With r2SCAN ΔSCF on r2SCAN+rVV10 geometries, we obtain for a surface Ga atom (bonded to 4 O, and to F of the adsorbate; 1.8 Å below the adsorbate-free surface's top heavy atom) beside reacted NF3 (split into FNO (with O from the slab, with no bond to the surface), F (on Ga and Zn) and F (on Ga)) on amorphous InGaZnO4 with 6.9 OH groups/nm² (coverage = 0.86/nm2) (remark: its lab check passed, but had no case like this; one small patch, and a learned potential made the glass; the surface is metastable, as it has a lower form; other products may be lower) a core-level Ga 2p3/2 binding-energy shift (relative to the substrate's own line) of 0.93 eV, an initial-state part of the Ga 2p3/2 shift (relative to the substrate's own line) of 0.42 eV and a final-state (screening) part of the Ga 2p3/2 shift (relative to the substrate's own line) of 0.51 eV.